compound & case & functional & remark & result \\
\hline
Al(C2H5)F on Al-terminated ZrAl3(110) with the ZrAl₃-type (D0₂₃) structure & - & rev-vdW-DF2 & this method missed its lab check & formation energy ΔEf with respect to solid aluminum and gaseous CH4, HF and H2 -1.19 eV \\
near-interfacial N_i defect in a SiO2/Si3N4 stack & 1.1 Å into the amorphous SiO2 from interface 2, bonded to 1 N + 1 Si at charge +1, bonded to 3 Si at charge -3, Fermi level at the VBM of amorphous Si3N4, against N2 molecules & r2SCAN meta-GGA & one site in one model; not checked against measurements & E_form(q = 0) 3.73 eV; E_form(q = -1) 3.25 eV \\
O interstitial near the SiO2/4H-SiC(1-100) interface & 0.0 Å into the 4H-SiC from interface 2, bonded to 2 Si at charge +1, bonded to 2 Si at charge -2, Fermi level at the VBM of 4H-SiC, against O2 molecules & HSE06 hybrid DFT & one site in one model; its rebonding leaves an atom further out short of a bond; its depth differs with its charge; not checked against measurements & E_form(q = -1) 2.93 eV \\
single Si vacancy in the near-interface region of Al2O3 on (001)-oriented Si & 8.6 Å into the Si from interface 2, the lower (001) face of Si against Al2O3, at a site bonded to 4 Si, Fermi level at the VBM of Si, against Si & r2SCAN meta-GGA & one site in one model; a nearby site is lower; a lower state of another sort isn't counted; not converged with the cell's size; not checked against measurements & E_form(q = -2) 5.36 eV \\
hydrogen-occupied oxygen vacancy (one H) in a-In-Sn-Zn-O, metal atomic ratio In:Sn:Zn = 4:1:1 & mean over sites, EF = E_CBM, vs. ½O2 and ½H2 & HISS & a learned potential made the glass; not checked against measurements; some of its traps are shallow in r2SCAN, and may ionise in a larger cell; at some sites another trap is over 1 eV lower & E_form, charge state -1 4.77 eV \\
hydrogen interstitial defect in a-In-Sn-O, In/Sn = 9/1 & averaged across sites, EF at the CBM, relative to half the H2 energy & HISS & a learned potential made the glass; not checked against measurements & E_form, charge state +1 -0.91 eV; defect formation energy for q = -1, with only the hydride counted at q = -1 1.35 eV \\
CH2 adsorbed at Ir(111) with 2.5 nm⁻² of pre-adsorbed Me-amd & 1.61 nm² cell, Me-amd: N,N'-dimethylacetamidinate & rev-vdW-DF2 & this method missed its lab check on clean surfaces & energy of formation from CH4(g) and H2(g) 0.78 eV \\
single nitrogen vacancy near the interface of fully strained Al0.5Ga0.5N on (0001)-oriented GaN & 6.1 Å into the GaN from interface 2, the N face, (000-1), of GaN against Al0.5Ga0.5N, at a site bonded to 4 Ga, Fermi level at the VBM of GaN, against N2 molecules & HSE06 hybrid DFT & one site in one model; not checked against measurements & E_form(q = +3) 0.13 eV; E_form(q = +2) 0.65 eV; E_form(q = +1) 1.07 eV; E_form(q = 0) 4.17 eV; E_form(q = -1) 7.33 eV \\
CHCHC on η2-CuAl(001) with mixed Al/Cu termination (cell axes ordered b < c < a) & - & rev-vdW-DF2 & this method missed its lab check & energy of formation from CH4(g) and H2(g) 4.45 eV \\
SiH2I adsorbed on Si-terminated CoSi2(111) precovered with 3.4 (EtCp) per nm² & 1.49 nm² cell & RPBE//rev-vdW-DF2 & the same calculation in rev-vdW-DF2 missed its lab check on clean surfaces; the layer rearranges into a higher form than its reference, and a lower one may exist; the layer has a lower arrangement that the search missed & energy of formation from SiH4(g), HI(g) and H2(g) -0.64 eV \\
CC(O)O adsorbed on the Pt(111) surface & - & RPBE//rev-vdW-DF2 & the same calculation in rev-vdW-DF2 missed its lab check & energy of formation from CH4(g), H2O(g) and H2(g) 4.93 eV \\
CH2CHCC(ads) on the mixed Si–Ti termination of C54-TiSi2(131) (unit cell edges a < b < c) & - & rev-vdW-DF2 & this method missed its lab check & energy of formation from CH4(g) and H2(g) 3.91 eV \\